Q: What does DFT (r2SCAN) give for substitutional Sn on the Sc site in orthorhombic La$_{2}$ScTaO$_{7}$ [Imma, #74] (1 of 4 replaced)?
A: The substitution energy is 6.9 eV.

Task: estimate the DFT (r2SCAN) result for the (100) surface of MnAlGe [Pnma] (9.3 Å film).
Answer: highest spin moment of any atom 3.798 μB

Task: estimate the DFT (r2SCAN) result for trigonal Ru$_{3}$Co$_{4}$Ge$_{2}$Si$_{2}$ [P3m1, #156].
Answer: mean density of states in a window of roughly ±0.4 eV centred on E$_{F}$ 0.787 states/eV per atom, spin polarisation in the vicinity of the Fermi level -27.49 % and highest spin moment of any atom 1.981 μB

Q: What does HSE03 give for monoclinic Ta$_{4}$V$_{4}$Pd [Cm, #8]?
A: The mean density of states in a window of roughly ±0.4 eV centred on E$_{F}$ is 0.764 states/eV per atom.

Q: What does vdW-DF give for the (11-20) surface of YGaN2 [P3m1] (5.3 Å film) (remark: doubtful: it includes the strain energy of another functional's geometry)?
A: The surface energy σ is 1.1 J m⁻².

Task: estimate the SOGGA result for orthorhombic SrNi$_{2}$Ge$_{2}$ [Fmmm, #69].
Answer: mean density of states in a window of roughly ±0.4 eV centred on E$_{F}$ 0.655 states/eV per atom

Task: estimate the DFT (PBEsol) result for a neutral vacant Hf site in orthorhombic HfTa$_{3}$Si$_{2}$ [Fmm2, #42] (36-atom cell, μ$_{i}$ = μ$_{i}$(pure element)).
Answer: formation enthalpy 3.7 eV

Q: What does MS-PBEl give for orthorhombic TaWS$_{4}$ [Pmmn, #59] (remark: doubtful: it includes the strain energy of another functional's geometry)?
A: The heat of formation is -0.8 eV/atom.

Task: estimate the DFT (r2SCAN) result for a (11$\bar{2}$0)-oriented surface of rhombohedral Ta$_{3}$WC$_{3}$ [R3m, #160] (7.7 Å thick film).
Answer: work function φ 4.0 eV

Q: What does optB86b-vdW give for substitutional Cd on the Pd site in tetragonal SrPdGe$_{3}$ [I4mm, #107] (1 of 5 replaced)?
A: The mean density of states in a window of roughly ±0.4 eV centred on E$_{F}$ is 0.317 states/eV per atom.

Task: estimate the WC result for hexagonal Ti$_{3}$Pd$_{2}$PtIn$_{3}$ [P$\bar{6}$2m, #189].
Answer: net magnetization 0.1 μ_B/atom

Task: estimate the DFT (r2SCAN) result for Zn substituting for Ga (site 1 of 4) in In3Ga5P8 [Fmm2] (1 in 10).
Answer: unit-cell parameter a 7.891 Å, lattice parameter b 7.912 Å, lattice parameter c 22.70 Å, average nearest-neighbor distance at the 4-coordinate dopant site 2.362 Å and volume change per atom -0.067 %